Q: What does r2SCAN molecular dynamics give for the recoil ejection of ZrBr2 from the surface of m-ZrO2(-111) (bare, then O exchanged for 2 Br, 5.3/nm²) (ZrBr2 given 12.04 eV along the outward surface normal as one unit, bound to the surface by 2 Zr-O and 2 Zr-Br bonds, Zr 1.93 Å beneath the top atom, 1.33 nm² cell, T = 0 K, one MD run) (remark: may be off, as the trajectory didn't conserve energy well)?
A: The angle of its flight from the normal (as the fragment of 1 Zr, 3 Br and 1 O comes clear) is 20 degrees, the kinetic energy of its lateral motion (as the fragment of 1 Zr, 3 Br and 1 O comes clear) is 0.34 eV, the kinetic energy of its rotation and vibration (as the fragment of 1 Zr, 3 Br and 1 O comes clear) is 0.95 eV, the kinetic energy of the slab (as the fragment of 1 Zr, 3 Br and 1 O comes clear) is 2.22 eV and the largest displacement in the slab (as the fragment of 1 Zr, 3 Br and 1 O comes clear) is 2.10 Å.

Q: What does rev-vdW-DF2//r2SCAN+rVV10 give for the etch step (*O)2(*SiCl)SiCl → the surface without it + SiCl2(g) (SiCl2 leaving, with its neighbour's Cl; O inserted in two of its back bonds) on Cl/Si(100)-(2×1) with Cl-Si-Si-Cl dimers (cell area 1.18 nm²) (remark: r2SCAN+rVV10 missed its lab check on barriers; a spin crossing wasn't calculated; for the first to leave a perfect terrace; its electronic state is in doubt; other bonds change too; the products lie above the transition state; the saddle covers only part of the step)?
A: The activation energy E_a is 2.56 eV.

Task: estimate the LAK ΔSCF on r2SCAN geometries result for an O atom (bonded to 1 Si at 1.86 Å, 2 Hf at 2.19 to 2.43 Å and 2 Ti at 2.42 to 2.43 Å; bonded to the added Si; 1.3 Å outside the electrode's outer plane that the polarization points towards) at Si on Ti's site (in the electrode's outer plane that the polarization points towards) in a stack of orthorhombic Hf0.5Zr0.5O2 between TiN(111) electrodes with 5.6 more O per nm² (remark: atoms' shifts narrowly missed their lab check; one small model of the interface; the oxide has a head-to-head domain wall; the oxide's binding energies are probably too high).
Answer: O 1s CEBE (zero at E_F, scale calibrated to one measured line) 532.27 eV

Task: estimate the rev-vdW-DF2 result for an ordered monolayer of the thiol C11H24S (R-SH → RS* + ½ H2, R = undecyl) on clean Rh(111) single-crystal surface (1-molecule cell, 4.02 molecules/nm²).
Answer: tail gauche bond count 0 per cell, number of adsorbate–surface bonds averaged over the molecules 3 per molecule and average S(molecule)–Rh(surface) bond distance 2.50 angstrom